When the yttrium–yttrium complex (Y_Al–Y_Al) in wurtzite AlN (charge -1, spin 1/2, about Cs symmetry, nucleus: Al with 4 N at 1.85 to 1.90 Å, 3.18 Å from the atom with the most spin, mean of 2 alike) is calculated with r2SCAN on HSE06 geometries (remark: rough, as it's sensitive to the k-mesh; the isotropic part lacks core polarization), the a_iso(²⁷Al) is 21.6 MHz and the ²⁷Al dipolar hyperfine coupling b (A_∥ = a_iso + 2b) is 0.67 MHz.
When the fluorine–hafnium complex (F_O–Hf_Al) in θ-Al2O3 (charge -1, spin 1/2, on the O site with 3 Al at a mean 1.83 Å and the Al site with 6 O at a mean 1.93 Å, about C1 symmetry, nucleus: Al with 3 O at 1.80 to 1.89 Å, 2.8 Å from the atom with the most spin) is calculated with r2SCAN on HSE06 geometries (remark: the isotropic part lacks core polarization), the a_iso(²⁷Al) is -1.61 MHz and the ²⁷Al dipolar hyperfine coupling b (A_∥ = a_iso + 2b) is 12.6 MHz.